1. TiVGe (P4/nmm): r2SCAN+rVV10 mean atomic volume 14.9 Å³/atom
2. chalcopyrite CuBSe2 (I-42d, No. 122), -1.5% uniaxial strain along [001]: CAM-B3LYP calculated electronic band gap 5.20 eV
3. LaCo2PtAl2 intermetallic (Cccm, No. 66): HSE06 (remark: doubtful: the cell and its end members may not have kept one structure) ΔH_mix relative to LaPt3Al2 (P6/mmm) and LaCo3Al2 (P6/mmm) 184.8 meV atom⁻¹
4. ScSb3Ga4O12 (P2): PBEsol (remark: doubtful: the cell and its end members may not have kept one structure) ΔH_mix relative to ScGaO3 (Pcca) and SbGaO3 (Pcca) 14.63 meV atom⁻¹
5. As1 Mg2 P1 Sr1 (P3m1, No. 156), 1 + 1 superlattice: PBEsol mean atomic volume 23.7 Å³/atom
6. francium magnesium zinc iodide (Fr2MgZnI6) (P-3m1, No. 164): HSE06 heat of formation -1.30 eV/atom
7. Ba3 Ge1 O5 (P-43m, No. 215): PBEsol total (electronic + ionic) dielectric constant 17.6
8. hafnium titanium aluminum carbide (Hf2TiAlC4) (Pmmm, No. 47): PET-OMAD-S (machine-learned potential) arithmetic mean of the Voigt and Reuss shear moduli 135.2 GPa, Hill Young's modulus E_H 339.3 GPa, Poisson's ratio ν_H in the Hill approximation 0.255, speed of sound (longitudinal, polycrystalline) 6.804 km/s, polycrystalline shear wave velocity 3.903 km/s, θ_D from the mean sound velocity 576.5 K
9. strontium lead oxide (Sr3PbO4) (Amm2, No. 38): HSE06 a-axis lattice constant 5.132 Å, length of lattice vector b 7.408 Å, unit-cell edge length c 7.315 Å, ρ 6.377 g/cm^3, average distance from each atom to its closest neighbor 2.447 Å
10. NaNbS3 (R-3): HSE06 bulk modulus K 37 GPa
11. Sr2Ag3In intermetallic (Cm, No. 8), at 3 GPa: HSE06 mean atomic volume 25.7 Å³/atom
12. NbVMo2 intermetallic (Fm-3m, No. 225): PBEsol mean atomic volume 15.2 Å³/atom
13. Y4CuIr3 intermetallic (Im-3m, No. 229): PBEsol heat of formation -0.66 eV/atom
14. Ti5V (P-62m): r2SCAN+rVV10 average DOS within approximately ±0.2 eV of the Fermi level 1.361 states/eV per atom
15. AlB2N3 (Imm2): PBEsol (remark: without LO-TO splitting) maximum zone-center phonon frequency (no LO-TO splitting) 944 cm⁻¹
16. Cl1 Cs2 F3 Pd1 (Amm2, No. 38): PET-MAD-S 1.6 (machine-learned potential) bulk modulus K 19 GPa